At the DFT-r2SCAN level, the protactinium plutonium zirconium nitride Pa₂Pu₃ZrN₆ in C2/m, no. 12 shows a Drude plasma frequency of 2.60 eV, a root-mean-square Fermi velocity of 3.45 ×10⁵ m/s, a ρ0λ product of 28.1 ×10⁻¹⁶ Ω m², a lowest free-carrier plasma energy of 2.25 eV, a max. plasma freq. of 3.14 eV and a ρλ product along the best axis of 21.2 ×10⁻¹⁶ Ω m².

According to r2SCAN+U, Mn2Mo3O8 in P63mc has an electron eff. mass (ab plane) of 6.4 m₀ and an electron effective mass me* along the c direction of 41 m₀.